| Formula | System | Theory | Remark | Mean length of its F-Hf bonds to the surface (before the kick) [Å] | Bader charge of the kicked F (before the kick) [e] | Mean Bader charge of the Hf bonded to it (before the kick) [e] |
|---|---|---|---|---|---|---|
| a-HfO₂ with 6.7 OH per nm², modified by swapping OH for F at 3.3 per nm² | recoil ejection of F from the surface, 1.19 nm² slab at 0 K, F launched along the outward normal from 1.93 Å below the top atom, 2 bonds to substrate Hf | r2SCAN | a learned potential made the glass | 2.09 | -0.76 | 2.68 |